{"formula": "amorphous oxide of In and Ga in the atomic ratio 1:1", "case": "O atom (bonded to 1 In and 2 Ga; 2.79 Å from the defect) at interstitial H (charge +1; as a hydroxyl; nearest metals Ga at 2.4 Å, Ga at 2.4 Å, In at 2.8 Å, In at 2.9 Å and Ga at 3.0 Å)", "xc": "HSE06 on r2SCAN geometries", "remark": "such values missed their lab check; a learned potential made the glass; includes a lasting rearrangement of the glass", "oxygen-17 quadrupolar coupling C_Q [MHz]": -4.43}
{"formula": "amorphous phase of In-Ga-Zn-O with 2:3:1 cation stoichiometry", "case": "O atom (bonded to 2 In and 1 Ga; 3.62 Å from the defect) at interstitial H (charge +1; as a hydroxyl; nearest metals Ga at 2.3 Å, Ga at 2.6 Å, In at 2.6 Å, In at 3.0 Å and Ga at 3.0 Å)", "xc": "LAK on r2SCAN geometries", "remark": "such values missed their lab check; a learned potential made the glass", "oxygen-17 quadrupolar coupling C_Q [MHz]": 4.55}
{"formula": "amorphous phase of In-Ga-Zn-O with 1:2:1 cation stoichiometry", "case": "O atom (bonded to 1 In, 1 Ga and 2 Zn; 3.76 Å from the defect) at an O vacancy holding one H (charge +1; as H on metal; the missing O was bonded to 1 In and 2 Zn; nearest metals Zn at 1.9 Å, In at 1.9 Å, Zn at 1.9 Å, Ga at 3.5 Å and Ga at 3.7 Å)", "xc": "LAK on r2SCAN geometries", "remark": "such values missed their lab check; a learned potential made the glass; includes a lasting rearrangement of the glass; the sign means little, as η is near 1", "oxygen-17 quadrupolar coupling C_Q [MHz]": -1.18}
{"formula": "amorphous phase of In-Ga-Zn-O with 4:1:1 cation stoichiometry", "case": "O atom (bonded to 3 In; 2.70 Å from the defect) at an O vacancy holding two H (charge 0; as two H on metals; the missing O was bonded to 3 In; nearest metals In at 2.1 Å, In at 2.2 Å, In at 2.2 Å, In at 3.0 Å and In at 3.4 Å)", "xc": "r2SCAN meta-GGA", "remark": "such values missed their lab check; a learned potential made the glass", "oxygen-17 quadrupolar coupling C_Q [MHz]": 4.22, "quadrupolar asymmetry parameter ηQ": 0.34}
{"formula": "amorphous phase of In-Ga-Zn-O with 3:1:1 cation stoichiometry", "case": "O atom (bonded to 2 In, 1 Ga and 2 Zn; 3.61 Å from the defect) at interstitial H (charge +1; as a hydroxyl; nearest metals In at 2.4 Å, Zn at 2.5 Å, Zn at 2.6 Å, In at 2.6 Å and In at 2.6 Å)", "xc": "r2SCAN meta-GGA", "remark": "such values missed their lab check; a learned potential made the glass", "oxygen-17 quadrupolar coupling C_Q [MHz]": -1.69, "quadrupolar asymmetry parameter ηQ": 0.79}
{"formula": "amorphous oxide of In and Ga in the atomic ratio 1:5", "case": "O atom (bonded to 3 Ga; 3.14 Å from the defect) at interstitial H (charge -1; as a hydroxyl; nearest metals Ga at 2.4 Å, Ga at 2.7 Å, In at 2.7 Å, Ga at 2.8 Å and In at 3.2 Å)", "xc": "LAK on r2SCAN geometries", "remark": "such values missed their lab check; a learned potential made the glass; it may ionize in a larger cell; metals trap two of the electrons, and in HSE06 such forms are almost never as stable as charge +1", "oxygen-17 quadrupolar coupling C_Q [MHz]": 3.97}
{"formula": "amorphous phase of In-Ga-Zn-O with 3:2:1 cation stoichiometry", "case": "O atom (bonded to 2 In and 1 Ga; to 2 In and 2 Ga without the defect; 2.18 Å from the defect) at an O vacancy (charge +2; the missing O was bonded to 1 In and 2 Ga; nearest metals In at 1.9 Å, Ga at 2.2 Å, Ga at 2.7 Å, Ga at 3.4 Å and Ga at 3.5 Å)", "xc": "LAK on r2SCAN geometries", "remark": "such values missed their lab check; a learned potential made the glass; includes a lasting rearrangement of the glass", "oxygen-17 quadrupolar coupling C_Q [MHz]": 4.33}
{"formula": "amorphous oxide of Ga and Zn in the atomic ratio 5:1", "case": "O atom (bonded to 3 Ga; 2.72 Å from the defect) at an O vacancy holding two H (charge 0; as two H on metals; the missing O was bonded to 3 Ga; nearest metals Ga at 1.7 Å, Ga at 1.9 Å, Ga at 2.1 Å, Zn at 2.9 Å and Ga at 3.0 Å)", "xc": "HSE06 on r2SCAN geometries", "remark": "such values missed their lab check; a learned potential made the glass", "oxygen-17 quadrupolar coupling C_Q [MHz]": 4.35}
{"formula": "amorphous phase of In-Ga-Zn-O with 2:1:2 cation stoichiometry", "case": "O atom (bonded to 2 In and 2 Zn; 3.14 Å from the defect) at an O vacancy holding one H (charge -1; as H on metal; the missing O was bonded to 1 In, 1 Ga and 1 Zn; nearest metals Ga at 1.5 Å, Zn at 1.9 Å, In at 2.0 Å, Zn at 3.4 Å and Zn at 3.7 Å)", "xc": "r2SCAN meta-GGA", "remark": "such values missed their lab check; a learned potential made the glass; it may ionize in a larger cell; metals trap two of the electrons, and in HSE06 such forms are almost never as stable as charge +1", "oxygen-17 quadrupolar coupling C_Q [MHz]": 1.98, "quadrupolar asymmetry parameter ηQ": 0.78}
{"formula": "amorphous Ga-Zn oxide (Ga:Zn = 1:1)", "case": "O atom (bonded to 2 Ga and 1 Zn; 3.49 Å from the defect) at interstitial H (charge +1; as a hydroxyl; nearest metals Ga at 2.4 Å, Ga at 2.5 Å, Zn at 2.8 Å, Zn at 2.8 Å and Ga at 3.0 Å)", "xc": "HSE06 on r2SCAN geometries", "remark": "such values missed their lab check; a learned potential made the glass", "oxygen-17 quadrupolar coupling C_Q [MHz]": 5.65}
{"formula": "amorphous Ga-Zn oxide (Ga:Zn = 2:1)", "case": "O atom (neighbours Ga at 1.84 Å (which has 4 O), Ga at 1.84 Å (4 O), Ga at 1.87 Å (4 O); 3.92 Å from the defect) at an O vacancy holding one H (charge +1; as H on metal; the missing O was bonded to 2 Ga and 1 Zn; nearest metals Ga at 1.8 Å, Zn at 2.1 Å, Ga at 2.7 Å, Ga at 3.6 Å and Ga at 3.6 Å)", "xc": "LAK on r2SCAN geometries", "remark": "such values missed their lab check; a learned potential made the glass", "oxygen-17 quadrupolar coupling C_Q [MHz]": 5.29, "quadrupolar asymmetry parameter ηQ": 0.25}
{"formula": "amorphous oxide of Ga and Zn in the atomic ratio 1:2", "case": "O atom (bonded to 3 Ga at 1.84 to 2.08 Å), defect-free, quenched sample 5", "xc": "HSE06 on r2SCAN geometries", "remark": "such values missed their lab check; a learned potential made the glass", "oxygen-17 quadrupolar coupling C_Q [MHz]": 5.02}